Computed values

Calculations on a Ga atom (bonded to 5 O at 1.83 to 2.00 Å) in a-InGaZnO (In:Ga:Zn = 2:2:1) (quenched sample no. 3, free of defects) with HSE06 on r2SCAN geometries (remark: such values missed their lab check; a learned potential made the glass) yield a ⁷¹Ga quadrupolar coupling constant C_Q of -8.9 MHz.
Calculations on a Ga atom (bonded to 4 O; 3.67 Å from the defect) at an O vacancy holding one H (charge -1; as H on metal; the missing O was bonded to 1 In, 1 Ga and 1 Zn; nearest metals In at 2.2 Å, In at 2.6 Å, Ga at 3.3 Å, Zn at 3.6 Å and Ga at 3.8 Å) in amorphous In-Ga-Zn oxide (In:Ga:Zn = 2:1:1) with r2SCAN meta-GGA (remark: such values missed their lab check; a learned potential made the glass; it may ionize in a larger cell; metals trap two of the electrons, and in HSE06 such forms are almost never as stable as charge +1; includes a lasting rearrangement of the glass) yield a ⁷¹Ga quadrupolar coupling constant C_Q of 18.8 MHz and a η (EFG) of 0.58.